Calculations on a Cr substitutional on Al in wurtzite aluminum nitride (charge -1, spin 2, about C3v symmetry, nucleus: N with 3 Al at 1.83 to 1.85 Å and 1 Cr at 2.07 Å, 2.07 Å from the atom with the most spin, mean of 3 alike) with PBEsol on HSE06 geometries yield an isotropic ¹⁴N hyperfine coupling a of -0.68 MHz, an axial ¹⁴N hyperfine coupling b (A∥ = a + 2b) of -0.42 MHz, a quadrupole coupling eQVzz/h of ¹⁴N of 0.43 MHz and a net spin on the atom (in its Voronoi cell) of 0.072 electrons.

With DD-PBE0 on HSE06 geometries, we obtain for a Be substitutional on Ga paired with a vacancy on the Ga sublattice in hexagonal gallium nitride (charge -1, spin 3/2, about C1 symmetry, nucleus: N with 3 Ga at 1.92 to 1.93 Å, 3.62 Å from the atom with the most spin, mean of 2 alike) an isotropic ¹⁴N hyperfine coupling a of 10.9 MHz, an axial ¹⁴N hyperfine coupling b (A∥ = a + 2b) of 12.0 MHz, a quadrupole coupling eQVzz/h of ¹⁴N of 3.72 MHz and a net spin on the atom (in its Voronoi cell) of 0.783 electrons.